Calculated properties

According to DFT-r2SCAN, F substituting for C at the C-core Lomer edge dislocation in silicon carbide (F-43m, no. 216) (Burgers vector 1/2⟨110⟩, line along ⟨110⟩, glide plane (001), core structure: 5/7 ring, one defect per 12.3 Å of line) (remark: an electronic state is unsure; the crystal between the cell's cores is strongly sheared) has a F nearest-neighbour distance at the dislocation core (q = +1) of 1.63 angstrom, a q_Löwdin(F) at the dislocation core, defect charge q = +1 of -0.47 e, a distance of the lowest-energy site from the dislocation core centre, charge state +1 of 3.1 angstrom and an excess Voronoi volume, in the undecorated dislocation core, of the lowest-energy site for defect charge +1 of 5.2 %.